First-principles data

Compound & Space group & Functional & Result \\
\hline
U2Co3Ge & P63/mmc & r²SCAN & average U Bader charge 0.91 e; average Co Bader charge -0.47 e; average Ge Bader charge -0.41 e \\
Ge3PdTe4Y8 & #166 & r²SCAN+rVV10 & average Y Bader charge 1.73 e; average Pd Bader charge -1.83 e; average Ge Bader charge -2.11 e; average Te Bader charge -1.41 e \\
Au9Ba3Sn2 & #71 & r²SCAN & average Ba Bader charge 1.37 e; average Au Bader charge -0.57 e; average Sn Bader charge 0.50 e \\
CoNbZr & #70 & r²SCAN & average Zr Bader charge 1.02 e; average Nb Bader charge 0.34 e; average Co Bader charge -1.36 e \\